Computed values

formula & case & theory & remark & electron kinetic energy at the ionisation cross-section peak (E_peak) [eV] \\
\hline
gaseous Ca(OH) & name: hydroxocalcium & binary-encounter-Bethe (BEB) theory on G0W0 levels//ωB97X-D3(BJ) & not checked against measurements & 46 \\
gaseous InOCl & name: chlorooxoindium & binary-encounter-Bethe (BEB) theory on G0W0 levels//ωB97X-D3(BJ) & not checked against measurements & 80 \\
gaseous ZnMe(OSiH3) & name: methyl(siloxo)zinc & binary-encounter-Bethe (BEB) theory on G0W0 levels//ωB97X-D3(BJ) & not checked against measurements & 82 \\
gaseous CH2=C=CH2 & name: allene & binary-encounter-Bethe (BEB) theory on G0W0 levels//ωB97X-D3(BJ) & not checked against measurements & 72 \\
gaseous MgPh2 & name: diphenylmagnesium & binary-encounter-Bethe (BEB) theory on Hartree-Fock orbitals with an ωB97M-V threshold & not checked against measurements & 69 \\
gaseous In(NMe3) & name: (trimethylamine)indium & binary-encounter-Bethe (BEB) theory on G0W0 levels//ωB97X-D3(BJ) & not checked against measurements & 66 \\
gaseous CH2FBr & name: bromofluoromethane & binary-encounter-Bethe (BEB) theory on G0W0 levels//ωB97X-D3(BJ) & not checked against measurements & 78 \\
gaseous SeCl(NMe2) & name: chloro(dimethylamido)selenium & binary-encounter-Bethe (BEB) theory on G0W0 levels//ωB97X-D3(BJ) & not checked against measurements & 68 \\
gaseous Ga(NH2)2 & name: diamidogallium & binary-encounter-Bethe (BEB) theory on G0W0 levels//ωB97X-D3(BJ) & not checked against measurements & 76 \\
gaseous PMe2(OiPr) & name: isopropoxydimethylphosphine & binary-encounter-Bethe (BEB) theory on Hartree-Fock orbitals with an ωB97M-V threshold & not checked against measurements & 76 \\
gaseous SnMe3(OAc) & name: (acetato)trimethyltin & binary-encounter-Bethe (BEB) theory on G0W0 levels//ωB97X-D3(BJ) & not checked against measurements & 75 \\
gaseous SbH(tBu)2 & name: bis(tert-butyl)hydridoantimony & binary-encounter-Bethe (BEB) theory on G0W0 levels//ωB97X-D3(BJ) & not checked against measurements & 68 \\
gaseous SnMe3(OiPr) & name: isopropoxotrimethyltin & binary-encounter-Bethe (BEB) theory on G0W0 levels//ωB97X-D3(BJ) & not checked against measurements & 72 \\
gaseous PFCl2 & name: dichlorofluorophosphine & binary-encounter-Bethe (BEB) theory on G0W0 levels//ωB97X-D3(BJ) & not checked against measurements & 76 \\
gaseous InMe2(OiPr) & name: isopropoxodimethylindium & binary-encounter-Bethe (BEB) theory on G0W0 levels//ωB97X-D3(BJ) & not checked against measurements & 76 \\
gaseous Se(vinyl)2 & name: divinylselenium & binary-encounter-Bethe (BEB) theory on G0W0 levels//ωB97X-D3(BJ) & not checked against measurements & 66 \\